First-principles data

At the r2SCAN on HSE06 geometries level, a defect pair of C incorporated on the O sublattice and an O monovacancy in orthorhombic HfO2 (hafnia) (space group Pca21) (charge +1, spin 1/2, on the O site with 4 Hf at a mean 2.18 Å and the O site with 4 Hf at a mean 2.18 Å, about C1 symmetry, nucleus: Hf with 6 O at 1.99 to 2.84 Å and 1 C at 2.15 Å, 2.15 Å from the atom with the most spin) (remark: this charge is never the stable one; the electron may be partly the host's own; the isotropic part lacks core polarization) shows an isotropic hyperfine coupling constant of ¹⁷⁷Hf of -20.1 MHz and a ¹⁷⁷Hf anisotropic hyperfine parameter b (A∥ = a + 2b) of -0.62 MHz.